DFT results

1. pristine Mo(110), surface Mo atom (bonded to 10 Mo, and to N of the adsorbate; 0.1 Å above the adsorbate-free surface's top heavy atom; one of 3 alike) beside the adsorbed product of the step Hf(NMe2)4 → Hf(NMe2)3* + NMe2*, θ = 0.89 nm⁻²: r2SCAN+rVV10 (remark: the product may have lower forms) length of the shortest molybdenum–molybdenum bond 2.66 Å, upper end of the Mo–Mo bond-length range 3.20 Å, Mo–N bond length to the adsorbate 2.18 Å